Simulation summary

ordered In0.5Ga0.5Se in R3m, #160, Cd-on-Ga substitution (Cd_Ga) (site 1 of 2), 1/8 substitution by r2SCAN+rVV10 -> calculated width of the largest electronic gap close to EF 0.662 eV, calculated HOMO-LUMO gap 0.000 eV